Computed values

formula & symmetry & functional & remark & result \\
\hline
orthorhombic Ba$_{5}$P$_{2}$OSe & Cmc2$_{1}$ & r2SCAN+rVV10 & - & elastic modulus c$_{11}$ 67.1 GPa; elastic modulus c$_{12}$ 27.9 GPa; elastic modulus c$_{13}$ 28.3 GPa; elastic modulus c$_{22}$ 50.7 GPa; elastic modulus c$_{23}$ 8.3 GPa; elastic modulus c$_{33}$ 42.8 GPa \\
monoclinic Hf$_{5}$O$_{2}$N$_{5}$ & C2/m & r²SCAN & - & elastic modulus c$_{44}$ 78.5 GPa; elastic modulus c$_{55}$ 148 GPa; elastic modulus c$_{66}$ 188 GPa; elastic modulus c$_{15}$ -26.7 GPa; elastic modulus c$_{25}$ -7.3 GPa; elastic modulus c$_{35}$ -0.9 GPa \\
orthorhombic NaGdTiO$_{4}$ & Pbcm & r²SCAN & - & elastic modulus c$_{44}$ 82.3 GPa; elastic modulus c$_{55}$ 49.8 GPa; elastic modulus c$_{66}$ 54.1 GPa \\
cubic Si(CN$_{2}$)$_{2}$ & Pn$\bar{3}$m & r²SCAN & elastically unstable & elastic modulus c$_{11}$ 109 GPa; elastic modulus c$_{12}$ 111 GPa; elastic modulus c$_{44}$ -3.1 GPa \\
orthorhombic ScRuRhGa & Pmmm & r²SCAN & - & elastic modulus c$_{44}$ 100 GPa; elastic modulus c$_{55}$ 72.5 GPa; elastic modulus c$_{66}$ 93.8 GPa \\
orthorhombic Sr$_{3}$ZnGa & Cmcm & r2SCAN+rVV10 & - & elastic modulus c$_{11}$ 53.5 GPa; elastic modulus c$_{12}$ 13.8 GPa; elastic modulus c$_{13}$ 8.8 GPa; elastic modulus c$_{22}$ 35.5 GPa; elastic modulus c$_{23}$ 13.6 GPa; elastic modulus c$_{33}$ 54.7 GPa \\
orthorhombic Nb$_{14}$PtSn & Cmmm & r²SCAN & - & elastic modulus c$_{11}$ 248 GPa; elastic modulus c$_{12}$ 150 GPa; elastic modulus c$_{13}$ 139 GPa; elastic modulus c$_{22}$ 246 GPa; elastic modulus c$_{23}$ 149 GPa; elastic modulus c$_{33}$ 264 GPa \\
1T-Nb2CS2 & P-3m1 & r2SCAN+rVV10 & - & elastic modulus c$_{11}$ 278 GPa; elastic modulus c$_{12}$ 59.0 GPa; elastic modulus c$_{13}$ 20.1 GPa; elastic modulus c$_{33}$ 72.9 GPa; elastic modulus c$_{44}$ 18.7 GPa; elastic modulus c$_{14}$ -0.8 GPa \\
cubic AuCdSb & F$\bar{4}$3m & r²SCAN & - & elastic modulus c$_{11}$ 96.8 GPa; elastic modulus c$_{12}$ 72.5 GPa; elastic modulus c$_{44}$ 19.9 GPa \\
hexagonal YRhIn & P$\bar{6}$2m & r²SCAN & - & elastic modulus c$_{11}$ 145 GPa; elastic modulus c$_{12}$ 93.5 GPa; elastic modulus c$_{13}$ 89.5 GPa; elastic modulus c$_{33}$ 126 GPa; elastic modulus c$_{44}$ 44.8 GPa \\
Ca2Ir3Sn & R-3m & r²SCAN & - & elastic modulus c$_{11}$ 224 GPa; elastic modulus c$_{12}$ 107 GPa; elastic modulus c$_{13}$ 97.5 GPa; elastic modulus c$_{33}$ 245 GPa; elastic modulus c$_{44}$ 49.0 GPa; elastic modulus c$_{14}$ 14.0 GPa \\
V11CrB8 & P2/m & r²SCAN & - & elastic modulus c$_{44}$ 235 GPa; elastic modulus c$_{55}$ 208 GPa; elastic modulus c$_{66}$ 235 GPa; elastic modulus c$_{15}$ 1.8 GPa; elastic modulus c$_{25}$ 0.0 GPa; elastic modulus c$_{35}$ -1.8 GPa \\
Ir3Te4S2 & C2/m & r²SCAN & - & elastic modulus c$_{11}$ 234 GPa; elastic modulus c$_{12}$ 70.9 GPa; elastic modulus c$_{13}$ 66.4 GPa; elastic modulus c$_{22}$ 217 GPa; elastic modulus c$_{23}$ 68.5 GPa; elastic modulus c$_{33}$ 127 GPa \\
tetragonal Hf$_{4}$Ir$_{3}$Zn & I4/mmm & r²SCAN & - & elastic modulus c$_{11}$ 268 GPa; elastic modulus c$_{12}$ 111 GPa; elastic modulus c$_{13}$ 129 GPa; elastic modulus c$_{33}$ 204 GPa; elastic modulus c$_{44}$ 44.9 GPa; elastic modulus c$_{66}$ 54.6 GPa \\
cubic La$_{3}$TlC & Pm$\bar{3}$m & r²SCAN & - & elastic modulus c$_{11}$ 114 GPa; elastic modulus c$_{12}$ 31.7 GPa; elastic modulus c$_{44}$ 38.0 GPa \\
TiNb2Mo & Immm & r²SCAN & - & elastic modulus c$_{44}$ 82.8 GPa; elastic modulus c$_{55}$ 65.2 GPa; elastic modulus c$_{66}$ 18.5 GPa \\
monoclinic Ba$_{4}$PtAg$_{2}$ & C2/m & r²SCAN & - & elastic modulus c$_{11}$ 40.2 GPa; elastic modulus c$_{12}$ 17.5 GPa; elastic modulus c$_{13}$ 15.1 GPa; elastic modulus c$_{22}$ 39.2 GPa; elastic modulus c$_{23}$ 15.4 GPa; elastic modulus c$_{33}$ 21.1 GPa \\
monoclinic BaCuNiF$_{7}$ & C2 & r2SCAN+U & - & elastic modulus c$_{44}$ 46.4 GPa; elastic modulus c$_{55}$ 34.2 GPa; elastic modulus c$_{66}$ 29.9 GPa; elastic modulus c$_{15}$ 0.7 GPa; elastic modulus c$_{25}$ -1.1 GPa; elastic modulus c$_{35}$ 4.5 GPa \\
orthorhombic KInF$_{4}$ & Pnma & r²SCAN & - & elastic modulus c$_{11}$ 43.9 GPa; elastic modulus c$_{12}$ 18.5 GPa; elastic modulus c$_{13}$ 16.6 GPa; elastic modulus c$_{22}$ 93.5 GPa; elastic modulus c$_{23}$ -1.5 GPa; elastic modulus c$_{33}$ 82.0 GPa \\
Rh2AlSi & Cmcm & r²SCAN & - & elastic modulus c$_{44}$ 88.6 GPa; elastic modulus c$_{55}$ 51.5 GPa; elastic modulus c$_{66}$ 42.5 GPa \\
triclinic DyWO$_{4}$Br & P$\bar{1}$ & r²SCAN & - & elastic modulus c$_{11}$ 91.1 GPa; elastic modulus c$_{12}$ 17.3 GPa; elastic modulus c$_{13}$ 38.0 GPa; elastic modulus c$_{22}$ 129 GPa; elastic modulus c$_{23}$ 22.9 GPa; elastic modulus c$_{33}$ 118 GPa \\
monoclinic YScSi$_{2}$O$_{7}$ & C2 & r²SCAN & - & elastic modulus c$_{11}$ 321 GPa; elastic modulus c$_{12}$ 96.5 GPa; elastic modulus c$_{13}$ 118 GPa; elastic modulus c$_{22}$ 209 GPa; elastic modulus c$_{23}$ 123 GPa; elastic modulus c$_{33}$ 229 GPa \\
hexagonal Au$_{6}$ZnAl & P$\bar{6}$m2 & r²SCAN & elastically unstable & elastic modulus c$_{11}$ 185 GPa; elastic modulus c$_{12}$ 140 GPa; elastic modulus c$_{13}$ 130 GPa; elastic modulus c$_{33}$ 183 GPa; elastic modulus c$_{44}$ -3.6 GPa \\
monoclinic Mg$_{2}$Pd$_{4}$Ag$_{3}$ & C2/m & r²SCAN & - & elastic modulus c$_{11}$ 179 GPa; elastic modulus c$_{12}$ 109 GPa; elastic modulus c$_{13}$ 81.3 GPa; elastic modulus c$_{22}$ 154 GPa; elastic modulus c$_{23}$ 100 GPa; elastic modulus c$_{33}$ 178 GPa \\